We ran RPBE on rescaled r2SCAN geometries on a freestanding (111) thin film (t = 0.42 nm) of cubic ruthenium monosilicide (RuSi) (space group Pm-3m) (5 atomic layers, both faces Si-terminated) and found that its density of states at the Fermi level is 0.494 states/(eV atom).